Calculated properties

r2SCAN ΔSCF on r2SCAN+rVV10 geometries run on clean NiSi(010) (Pnma setting, b the shortest axis), surface Ni atom (bonded to 5 Si, and to Zn of the adsorbate; 0.1 Å below the adsorbate-free surface's top heavy atom) beside intact adsorbed ZnEt2, coverage 0.44 per nm² (remark: its lab check passed, but had no case like this; the thin slab distorts; the surface is metastable, as it has a lower form; at best metastable, as a reacted form is lower) finished: Ni 2p3/2 core-level shift with respect to the substrate line = -0.74 eV, initial-state term of ΔE_B(Ni 2p3/2) relative to the substrate line = -0.68 eV, final-state term of ΔE_B(Ni 2p3/2) relative to the substrate peak = -0.06 eV